{"compound": "(001)-oriented monoclinic VMo₂ surface", "space_group": "No. 12", "system": "4.4 Å slab", "method": "DFT (LDA)", "electronic DOS in a window of about ±0.2 eV centered on the Fermi energy [states/eV per atom]": 1.419}
{"compound": "Ti2Cr", "space_group": "I4/mmm", "system": "(101) surface, 11.6 Å film", "method": "r²SCAN+rVV10", "electronic DOS in a window of about ±0.2 eV centered on the Fermi energy [states/eV per atom]": 1.481}
{"compound": "(010)-oriented monoclinic TiAlNb₂C₄ surface", "space_group": "No. 12", "system": "4.6 Å slab", "method": "DFT-r2SCAN", "electronic DOS in a window of about ±0.2 eV centered on the Fermi energy [states/eV per atom]": 0.450}
{"compound": "(100)-oriented tetragonal MgMnP surface", "space_group": "No. 129", "system": "5.6 Å slab", "method": "DFT (LDA)", "electronic DOS in a window of about ±0.2 eV centered on the Fermi energy [states/eV per atom]": 0.821, "spin polarization near the Fermi level [%]": -1.40, "highest spin moment of any atom [μ_B]": 2.967}
{"compound": "(110)-oriented cubic MgAg₂Cu surface", "space_group": "No. 225", "system": "6.7 Å slab", "method": "DFT-PBEsol", "remark": "doubtful", "electronic DOS in a window of about ±0.2 eV centered on the Fermi energy [states/eV per atom]": 0.414}
{"compound": "(101̄0)-oriented hexagonal MgGdAg surface", "space_group": "No. 189", "system": "6.6 Å slab", "method": "DFT-PBEsol", "remark": "not the ground state; doubtful: the cell's symmetry or starting geometry may have kept it from a lower structure", "electronic DOS in a window of about ±0.2 eV centered on the Fermi energy [states/eV per atom]": 2.806, "spin polarization near the Fermi level [%]": -65.34}
{"compound": "(112̄0)-oriented trigonal Hf₂Ni₄ZnAl surface", "space_group": "No. 164", "system": "10.1 Å slab", "method": "GAM", "electronic DOS in a window of about ±0.2 eV centered on the Fermi energy [states/eV per atom]": 0.696}
{"compound": "(010)-oriented orthorhombic Ag₂Te₃ surface", "space_group": "No. 71", "system": "4.3 Å slab", "method": "HISS", "electronic DOS in a window of about ±0.2 eV centered on the Fermi energy [states/eV per atom]": 0.250}